Within HSE, interstitial Fe in diamond cubic Si (Fd-3m) (charge 0, spin 1, about Td symmetry, nucleus: Si with 4 Si at 2.35 to 2.38 Å and 1 Fe at 2.74 Å, 2.74 Å from the atom with the most spin, mean of 6 alike) is found to have a net spin within the atom's Voronoi cell of -0.041 electrons, a l = 0 projected spin population in the atom's PAW sphere of 0.001 electrons, a N<sub>p</sub>↑ − N<sub>p</sub>↓ in the atom's PAW sphere of -0.013 electrons and a d-projected spin magnetization within the atom's PAW sphere of 0.001 electrons.
Within HSE, Mg on the Si site complexed with a missing C atom in 4H-SiC (P6<sub>3</sub>mc) (4H polytype, charge -1, spin 1/2, on the hexagonal site of C and the quasi-cubic site of Si, about Cs symmetry, nucleus: Si with 4 C at 1.88 to 1.89 Å, 3.03 Å from the atom with the most spin, mean of 2 alike) is found to have a net spin within the atom's Voronoi cell of 0.016 electrons, a l = 0 projected spin population in the atom's PAW sphere of 0.003 electrons, a N<sub>p</sub>↑ − N<sub>p</sub>↓ in the atom's PAW sphere of 0.005 electrons and a d-projected spin magnetization within the atom's PAW sphere of 0.003 electrons.